At the r2SCAN level, tetragonal Pd5YS (P4/mmm) shows a CIELAB lightness L* of 76, a redness (a*) of 2, a CIELAB b* of 5 and a chroma in the CIE L*a*b* colour space of 6.
At the r2SCAN level, orthorhombic InPd3Mn2 (Cmmm) shows a CIELAB lightness L* of 80, a redness (a*) of 0.00, a CIELAB b* of -1 and a chroma in the CIE L*a*b* colour space of 1.